DFT results

1. corundum (Al2O3), Ir substituting for Al, net spin moment: 1 μB for charge +1, 0 μB for charge 0: HISS + one-dimensional multiphonon theory with HSE06 coupling (remark: such values missed their lab check badly, and real capture can be far faster) direct multiphonon capture cross-section at 300 K (hole capture at charge 0) 7.3e-21 cm²
2. monoclinic InGaZnO4 in No. 10, complex of an In-site vacancy and Li substituting for Zn, cations ordered, In site, first shell of 6 O with mean distance 2.19 Å, m_tot = 2 μB at q = 0 and 1 μB at q = -1: HSE06 + one-dimensional multiphonon theory (remark: the same atoms are lower as another defect; from an extrapolated curve; near or past the s-wave limit, so it only shows fast capture; such values missed their lab check badly, and real capture can be far faster) direct multiphonon capture cross-section at 300 K (hole capture at charge -1) 1.8e-13 cm², direct multiphonon capture cross-section at 150 K (hole capture at charge -1) 4.2e-13 cm², direct multiphonon capture cross-section at 450 K (hole capture at charge -1) 1.1e-13 cm², direct multiphonon capture coefficient at 300 K (hole capture at charge -1) 1.5e-06 cm³/s, activation energy of the capture cross-section near 300 K (hole capture at charge -1) -0.03 eV
3. CuAu-type InGaAs2, Pt substituting for Ga, net spin moment: 0 μB for charge +1, 1 μB for charge 0: r2SCAN + one-dimensional multiphonon theory with HSE06 coupling (remark: the spin is unsure; other routes probably dominate; such values missed their lab check badly, and real capture can be far faster) direct multiphonon capture cross-section at 300 K (electron capture at charge +1) 4.3e-21 cm²
4. monoclinic HfO2, Cu substituting for Hf, net spin moment: 2 μB for charge +1, 1 μB for charge 0: HSE06 + one-dimensional multiphonon theory (remark: the same atoms are lower as another defect; the spin is unsure; the host also self-traps holes; near or past the s-wave limit, so it only shows fast capture; such values missed their lab check badly, and real capture can be far faster) direct multiphonon capture cross-section at 300 K (hole capture at charge 0) 1.5e-15 cm², direct multiphonon capture cross-section at 150 K (hole capture at charge 0) 5.9e-16 cm², direct multiphonon capture cross-section at 450 K (hole capture at charge 0) 2.4e-15 cm², direct multiphonon capture coefficient at 300 K (hole capture at charge 0) 9.9e-09 cm³/s, activation energy of the capture cross-section near 300 K (hole capture at charge 0) 0.03 eV
5. c-In2O3, Sc substituting for In, In site, CN = 6 (O), d_avg = 2.19 Å, M = 1 μB (q = +1), 0 μB (q = 0): HSE06 + one-dimensional multiphonon theory (remark: the host also self-traps holes; from an extrapolated curve; such values missed their lab check badly, and real capture can be far faster) direct multiphonon capture cross-section at 300 K (hole capture at charge 0) 6e-17 cm², direct multiphonon capture cross-section at 150 K (hole capture at charge 0) 6.6e-18 cm², direct multiphonon capture cross-section at 450 K (hole capture at charge 0) 1.6e-16 cm², direct multiphonon capture coefficient at 300 K (hole capture at charge 0) 3.1e-10 cm³/s, activation energy of the capture cross-section near 300 K (hole capture at charge 0) 0.07 eV
6. wurtzite GaN in P63mc, interstitial F, net spin 1 μB at charge 0 and 0 μB at charge -1: r2SCAN + one-dimensional multiphonon theory with HSE06 coupling (remark: one charge is never the lowest (negative U); from an extrapolated curve; other routes probably dominate; such values missed their lab check badly, and real capture can be far faster) direct multiphonon capture cross-section at 300 K (hole capture at charge -1) 9.6e-22 cm²
7. 4H-SiC in P63mc, Co on Si's site, on the hexagonal site of Si, net spin 4 μB at charge -1 and 3 μB at charge -2: HISS + one-dimensional multiphonon theory with HSE06 coupling (remark: the spin is unsure; other routes probably dominate; such values missed their lab check badly, and real capture can be far faster) direct multiphonon capture cross-section at 300 K (electron capture at charge -1) 1.6e-24 cm²
8. beta-Si3N4, Sb substituting for N, N site, CN = 3 (Si), d_avg = 1.74 Å, M = 1 μB (q = -3), 0 μB (q = -4): HISS + one-dimensional multiphonon theory with HSE06 coupling (remark: it has rearranged away from the named sites; one charge is never the lowest (negative U); an unsure charge correction; the repulsion is overstated; such values missed their lab check badly, and real capture can be far faster) direct multiphonon capture cross-section at 300 K (electron capture at charge -3) 1.9e-21 cm²
9. monoclinic ZrO2 in P21/c, Re on Zr's site, net spin 0 μB at charge +3 and 1 μB at charge +2: DD-r2SCAN + one-dimensional multiphonon theory with HSE06 coupling (remark: the host also self-traps holes; the repulsion is overstated; such values missed their lab check badly, and real capture can be far faster) direct multiphonon capture cross-section at 300 K (hole capture at charge +2) 7e-24 cm²
10. diamond-cubic Ge, Ta on a lattice site, net spin moment: 1 μB for charge 0, 2 μB for charge -1: r2SCAN + one-dimensional multiphonon theory with HSE06 coupling (remark: from an extrapolated curve; other routes probably dominate; such values missed their lab check badly, and real capture can be far faster) direct multiphonon capture cross-section at 300 K (hole capture at charge -1) 2.2e-20 cm²
11. diamond cubic Si in No. 227, Rh on a lattice site, net spin moment: 1 μB for charge 0, 0 μB for charge -1: DD-r2SCAN + one-dimensional multiphonon theory with HSE06 coupling (remark: from an extrapolated curve; such values missed their lab check badly, and real capture can be far faster) direct multiphonon capture cross-section at 300 K (electron capture at charge 0) 2.2e-15 cm²
12. β-Ga2O3 in No. 12, Ag substituting for Ga, Ga site, CN = 6 (O), d_avg = 2.00 Å, M = 1 μB (q = -1), 0 μB (q = -2): HSE06 + one-dimensional multiphonon theory (remark: depends on where the coupling is taken; such values missed their lab check badly, and real capture can be far faster) direct multiphonon capture cross-section at 300 K (electron capture at charge -1) 1.2e-17 cm², direct multiphonon capture cross-section at 150 K (electron capture at charge -1) 2.6e-18 cm², direct multiphonon capture cross-section at 450 K (electron capture at charge -1) 2.4e-17 cm², direct multiphonon capture coefficient at 300 K (electron capture at charge -1) 2.7e-10 cm³/s, activation energy of the capture cross-section near 300 K (electron capture at charge -1) 0.05 eV